First-principles data

HSE06 gives Sr$_5$Au$_4$Ge (P4/mmm, #123) (remark: doubtful: it includes the strain energy of another functional's geometry) a formation energy of -0.61 eV/atom.